Calculated properties

freestanding HfO2 membrane with (100) faces and 4 cation layers, derived from the polar oIII polymorph (Pca2_1), top and bottom surfaces each with 2 adsorbed H2O per 25 Å² cell, polar direction c by r²SCAN on r²SCAN+rVV10 geometries (remark: the same calculation in r2SCAN+rVV10 missed its lab check) => surface energy (mean of both faces, relative to the crystal and free H2O at 0 K) -0.09 J m-2, E_ads per H2O on the clean slab (negative if exothermic) -1.376 eV